Calculated properties

When trigonal NbTiHf2N4 in P3m1, trigonal is calculated with MACE-MPA-0 (machine-learned potential), the bulk modulus is 286 GPa.
We ran r²SCAN-L on monoclinic Zr5Ti in C2/m, monoclinic and found that its volume is 22.1 Å³ per atom.
When LaAg2Ga2 in I4/mmm is calculated with HSE06, the density of states within about 0.2 eV of the Fermi level is 0.416 states/eV per atom.
When rhombohedral AlIn2ScN4 in R-3m, rhombohedral is calculated with HSE12, the calculated smallest direct gap is 3.299 eV.
We ran r²SCAN+rVV10 on tetragonal GaNi2Co in P4/mmm, tetragonal and found that its net moment is 0.54 μB per atom.
We ran RPA@PBEsol on Ir2Si in Fm-3m (remark: doubtful: it includes the strain energy of another functional's geometry) and found that its energy of formation is -0.39 eV per atom.
We ran r²SCAN+SOC on tetragonal Sn4AgPd in P4/mmm, tetragonal and found that its density of states within about 0.2 eV of the Fermi level is 0.397 states/eV per atom.
When hexagonal tripotassium antimonide is calculated with GLLB-SC, the calculated smallest direct gap is 2.461 eV. In the lab, K3Sb (P63/mmc) shows a band gap of 1.1 eV (hexagonal, n-type photocathode).
We ran BEEF-vdW on monoclinic Ga3Mg6Si2Ge in C2, monoclinic (-2.4% equibiaxial strain in (001), other strain components zero) and found that its density of states within about 0.4 eV of the Fermi level is 0.211 states/eV per atom, its energy relative to the unstrained cell is 11.27 meV/atom and its mean in-plane stress, positive in tension is -4.015 GPa.
We ran PBEsol on MgGeP2 in P-4m2 (-1.5% uniaxial strain along [100], other dimensions held) (remark: without LO-TO splitting) and found that its top optical phonon is 394 cm⁻¹.
When Al4PSb3 in Amm2 is calculated with PBEsol, the lowest optical phonon at the zone centre (negative if imaginary) is 45.38 cm⁻¹, the mean lattice thermal conductivity at 300 K is 21.77 W/(m K) and the mean lattice thermal conductivity at 300 K with a single isotope of each element is 22.12 W/(m K).
When orthorhombic Cu2SnAl3 in Fmm2, orthorhombic is calculated with PBEsol, the volume is 15.8 Å³ per atom.
We ran PBEsol on tetragonal RhMo7 in P4/mmm, tetragonal and found that its bulk modulus is 277 GPa.
We ran SCAN on VPd in P4/nmm (remark: doubtful: it includes the strain energy of another functional's geometry) and found that its energy of formation is -0.24 eV per atom.
When tetragonal GaNi2 in I4/mcm, tetragonal (pressure: 8 GPa) is calculated with r²SCAN+SOC, the volume is 11.5 Å³ per atom.
We ran LDA on hexagonal ZnRbP in P63/mmc, hexagonal (remark: without LO-TO splitting) and found that its top optical phonon is 334 cm⁻¹.